First-principles data

* Ti4CdC2P [P-6m2]: PET-OMat-S (machine-learned potential) (remark: without LO-TO splitting) highest-frequency Γ mode without LO–TO splitting 593 1/cm
* Bi$_{2}$STeCl$_{2}$ [P3m1, trigonal]: optPBE-vdW (remark: without LO-TO splitting) highest-frequency Γ mode without LO–TO splitting 238 1/cm
* LiAgSe [F-43m], on the lattice of LiAgTe: r2SCAN meta-GGA (remark: without LO-TO splitting) highest-frequency Γ mode without LO–TO splitting 155 1/cm
* Hf$_{3}$Pt$_{2}$SSe$_{9}$ [P3m1, trigonal], under uniaxial strain of -1% in the [1-100] direction: rVV10 (remark: without LO-TO splitting) highest-frequency Γ mode without LO–TO splitting 287 1/cm
* YZrCu$_{2}$ [Fm-3m, cubic]: DFT (PBEsol) (remark: without LO-TO splitting) highest-frequency Γ mode without LO–TO splitting 187 1/cm
* Ga4NP2Sb [P3m1]: MACE-MPA-0 (machine-learned potential) (remark: without LO-TO splitting) highest-frequency Γ mode without LO–TO splitting 484 1/cm
* ordered Cd$_{0.5}$Zn$_{0.5}$Se$_{0.5}$Te$_{0.5}$ [P3m1, trigonal]: HSE06 hybrid DFT (remark: without LO-TO splitting) highest-frequency Γ mode without LO–TO splitting 220 1/cm
* KSc$_{2}$BiO$_{6}$ [R3, rhombohedral], under 8 GPa: DFT (PBEsol) (remark: without LO-TO splitting) highest-frequency Γ mode without LO–TO splitting 714 1/cm
* In4NAs3 [R3m]: PET-OMat-S (machine-learned potential) (remark: without LO-TO splitting) highest-frequency Γ mode without LO–TO splitting 465 1/cm
* ordered Mg$_{0.5}$Cd$_{0.25}$Zn$_{0.25}$Se [Cm, monoclinic], (001)-plane biaxial strain: +1.6%: DFT (PBEsol) (remark: without LO-TO splitting) highest-frequency Γ mode without LO–TO splitting 286 1/cm
* ordered Ta$_{0.5}$Nb$_{2.5}$In [I4/mmm, tetragonal]: PET-OMAD-S (machine-learned potential) (remark: without LO-TO splitting) highest-frequency Γ mode without LO–TO splitting 230 1/cm
* K$_{2}$RuO$_{2}$Cl$_{4}$ [I4/mmm, tetragonal]: MACE-MPA-0 (machine-learned potential) (remark: without LO-TO splitting) highest-frequency Γ mode without LO–TO splitting 912 1/cm
* ordered In$_{0.5}$Ga$_{0.5}$S$_{0.25}$Se$_{0.75}$ [Pm, monoclinic], (001)-plane biaxial strain: -2%: HSE06+D3(BJ) (remark: without LO-TO splitting) highest-frequency Γ mode without LO–TO splitting 326 1/cm
* TaVIr$_{2}$ [I-4m2, tetragonal], lattice parameters set to TaCoIr$_{2}$ values: r2SCAN meta-GGA (remark: without LO-TO splitting) highest-frequency Γ mode without LO–TO splitting 305 1/cm
* LuHfSbO$_{6}$ [P312, trigonal]: r2SCAN+D3(BJ) (remark: without LO-TO splitting) highest-frequency Γ mode without LO–TO splitting 684 1/cm
* HfZr$_{2}$ [P6/mmm, hexagonal]: HSE06 hybrid DFT (remark: without LO-TO splitting) highest-frequency Γ mode without LO–TO splitting 162 1/cm
* HgAl2Se4 [P-42m]: HSE06 hybrid DFT (remark: without LO-TO splitting) highest-frequency Γ mode without LO–TO splitting 401 1/cm
* ordered Hg$_{0.2}$Zn$_{0.8}$S$_{0.2}$Te$_{0.8}$ [R3m, rhombohedral], under uniaxial strain of -0.5% in the [1-100] direction: r2SCAN meta-GGA (remark: without LO-TO splitting) highest-frequency Γ mode without LO–TO splitting 306 1/cm
* SnSe$_{2}$O$_{6}$ [P2$_{1}$/c, monoclinic], (100)-plane biaxial strain: +1.2%: HSE06 hybrid DFT (remark: without LO-TO splitting) highest-frequency Γ mode without LO–TO splitting 919 1/cm
* Si4GeSn3 [Pmm2], +1.6% biaxial strain in the (010) plane: MACE-MPA-0 (machine-learned potential) (remark: without LO-TO splitting) highest-frequency Γ mode without LO–TO splitting 377 1/cm
* Zn7Sn3 [C2/m]: r2SCAN meta-GGA (remark: doubtful: it relaxed to a cell whose proportions differ from the given one's by over 8%; without LO-TO splitting) highest-frequency Γ mode without LO–TO splitting 221 1/cm
* Au$_{3}$Ag$_{2}$ [C2/m, monoclinic], (001) biaxial strain, ε$_{∥}$ = +2.4%, ε$_{⊥}$ = 0: EAM (force field) (remark: without LO-TO splitting) highest-frequency Γ mode without LO–TO splitting 137 1/cm
* ordered Ta$_{0.5}$Nb$_{1.5}$Se [P4mm, tetragonal]: rVV10 (remark: without LO-TO splitting) highest-frequency Γ mode without LO–TO splitting 242 1/cm
* Ge4Si3C [Pm], -3.6% biaxial strain in the (100) plane, other dimensions held: PET-OMat-S (machine-learned potential) (remark: without LO-TO splitting) highest-frequency Γ mode without LO–TO splitting 615 1/cm
* LiInSe$_{2}$ [I4$_{1}$/amd, tetragonal]: DFT (PBEsol) (remark: without LO-TO splitting) highest-frequency Γ mode without LO–TO splitting 210 1/cm
* pyrochlore Y$_{2}$Hf$_{2}$O$_{7}$: DFT (PBEsol) (remark: without LO-TO splitting) highest-frequency Γ mode without LO–TO splitting 787 1/cm
* NiCuN [P4/nmm], at 12 GPa: DFT (PBEsol) (remark: without LO-TO splitting) highest-frequency Γ mode without LO–TO splitting 552 1/cm
* LiC$_{2}$N$_{2}$Br [C2/m, monoclinic]: PET-MAD-S 1.6 (machine-learned potential) (remark: without LO-TO splitting) highest-frequency Γ mode without LO–TO splitting 2209 1/cm
* AgSnSb [F-43m, cubic]: HISS+SOC (remark: without LO-TO splitting) highest-frequency Γ mode without LO–TO splitting 108 1/cm
* Cs$_{2}$AgCl$_{7}$ [I4/mmm, tetragonal], under uniaxial strain of +2.4% in the [001] direction: r2SCAN meta-GGA (remark: without LO-TO splitting) highest-frequency Γ mode without LO–TO splitting 354 1/cm
* ordered LiGe$_{0.5}$Si$_{0.5}$S$_{2}$ [Fmm2, orthorhombic]: r2SCAN meta-GGA (remark: without LO-TO splitting) highest-frequency Γ mode without LO–TO splitting 529 1/cm
* RbF$_{2}$ [I4/mmm, tetragonal], lattice parameters set to CsF$_{2}$ values: r2SCAN meta-GGA (remark: without LO-TO splitting) highest-frequency Γ mode without LO–TO splitting 426 1/cm